DFT results

formula, symmetry, case, theory, remark, result, measured
monoclinic Cd1 O2 Zn1, C2/m, -, TPSS, -, computed band gap 0.00 eV, -
Sc4SiGe3O14, R-3m, -, DFT-PBEsol, -, hole mass (harmonic mean over directions) 1.672 m_e; median energy of the optical transitions 8.020 eV, -
Nb2Co7, -, "(001) film, about 12 Å thick, with Ru for the outermost Co", WC, -, density of states within about 0.2 eV of the Fermi level 1.235 states/eV per atom; spin polarisation near the Fermi level -22.58 %; largest spin moment on one atom 0.895 μB, -
orthorhombic In1 Ru2 Zn11, Pmma, middle pair, r2SCAN+D3(BJ)-ATM+SOC, -, density of states within about 0.4 eV of the Fermi level 0.354 states/eV per atom, -
monoclinic Cd2 Hg6 S3 Se1 Te4, Pm, -, TM, doubtful: it includes the strain energy of another functional's geometry, energy of mixing from Hg3CdSe2Te2 and Hg3CdS2Te2 in the R3m structure -2.680 meV/atom, -
triclinic Hf1 O10 Y4 Zr1, P-1, "F_O center (site 4 of 5), 1 in 20", r2SCAN+D3(BJ)-ATM, -, net spin moment of the cell 1 μB; largest spin moment on one atom 0.185 μB, -
Sc5SiSe2S2, C2/m, -, DFT-r2SCAN, -, bulk modulus 90 GPa, -
monoclinic Br2 Cd1 F1 Tl1, P21/m, -, r2SCAN+rVV10, -, mean spacing of the layers 6.747 Å, -
hexagonal Ge1 Mn3 Nb2, P63/mmc, -, DFT-PBEsol, -, bulk modulus 230 GPa, -
Al4P2AsSb, I-4, "Si substituting for P (site 1 of 2), 1 in 8", DFT-PBEsol, -, computed gap between filled and empty levels 0.000 eV, -
monoclinic Au3 Ga2 Pd3 Sr2, C2/m, -, v2-sregTM, -, density of states within about 0.4 eV of the Fermi level 0.402 states/eV per atom, -
monoclinic Fe4 Ga1 Zn1, C2/m, -, MACE-MPA-0 (machine-learned potential), -, volume 12.6 Å³/atom, -
IrNiO4, P2/c, "(001) surface, 5.0 Å film", DFT-HSE06, -, largest spin moment on one atom 1.598 μB, -
rhombohedral In1 Pd2 Sr1, R-3m, -, DFT-r2SCAN, -, energy of formation -0.70 eV/atom, -
Zn2SiO4 phase II, -, -, DFT-HSE06, -, computed widest gap near the Fermi level 4.688 eV; computed gap between filled and empty levels 4.688 eV, "Zn2SiO4 (willemite, R-3): band gap 5.4 eV"
CaAu3Zn3, P63/m, "(0001) surface, 8.4 Å film", PET-OMat-S (machine-learned potential), -, surface energy 0.68 J/m2, -
monoclinic Ga1 In3 S3 Te1, Pm, -, DFT-PBEsol, -, shear modulus (Hill average) 21.55 GPa; Young's modulus (Hill average) 53.54 GPa; Poisson's ratio (Hill average) 0.242, -
Pt5Cu, C2/m, "(110) surface, 10.7 Å film", HSEsol, doubtful: it includes the strain energy of another functional's geometry, surface energy 2.15 J/m2, -
monoclinic Hf1 N4 O6 Ti5, Cm, "Zr_Ti center (site 2 of 5), 1 in 15", DD-RSH-CAM, -, computed widest gap near the Fermi level 3.572 eV; computed gap between filled and empty levels 3.572 eV, -
trigonal B2 C2 Hf1 Sr1, P-3m1, "N_C center, 1 in 8", DFT-r2SCAN, -, lattice constant a 2.960 Å; lattice constant c 8.228 Å; mean distance from the doped site to its 3 nearest neighbours 1.749 Å; change in volume per atom 0.010 %, -
orthorhombic In1 Pd4 Sb3, Imm2, -, N12, -, density of states within about 0.4 eV of the Fermi level 0.428 states/eV per atom, -
tetragonal As1 Ni5 Si1, P4/mmm, "Ge_As center, 1 in 4", DFT-PBEsol, -, density of states within about 0.4 eV of the Fermi level 0.472 states/eV per atom, -
monoclinic C5 Nb4 V1, C2/m, -, DFT-PBEsol, -, volume 10.6 Å³/atom, -
tetragonal Ag3 Ga1 Pd4, I4/mmm, "(100) surface, 4.2 Å film", HSEsol, -, computed band gap 0.00 eV, -
cubic Cu3 Ni1 Te4, P-43m, "Bi_Te center, 1 in 16", DFT (LDA), -, density of states within about 0.4 eV of the Fermi level 0.725 states/eV per atom, -
orthorhombic As1 Sc5 Se4, Immm, -, DFT-PBEsol, -, bulk modulus 91 GPa, -
L12 MnNi3, Pm-3m, "(311) surface, 5.3 Å film", PET-OMat-S (machine-learned potential), -, surface energy 2.46 J/m2, -
rhombohedral Hg1 Mg1 S4 Zn2, R3m, "I_S center (next to 1 Hg and 3 Mg), 1 in 16", DFT-HSE06, -, computed widest gap near the Fermi level 1.460 eV; computed gap between filled and empty levels 0.000 eV, -
orthorhombic Fe1 Ir3 Zn2, Cmmm, -, DFT-PBEsol, -, density of states within about 0.4 eV of the Fermi level 0.643 states/eV per atom; spin polarisation near the Fermi level 26.45 %; largest spin moment on one atom 3.018 μB, -
rhombohedral As7 Ga6 In1, R3, "Bi_As center (site 2 of 3), 1 in 14", DFT-HSE06, doubtful: it includes the strain energy of another functional's geometry, substitution energy 1.26 eV, -
Heusler Co2MnGa, -, -, DFT-r2SCAN, -, density of states within about 0.4 eV of the Fermi level 0.790 states/eV per atom; spin polarisation near the Fermi level 7.54 %; largest spin moment on one atom 2.947 μB, "ordered moment 3 μB (L21, for Mn)"
cubic CsVF3, -, -, OFR2, -, largest spin moment on one atom 2.649 μB, -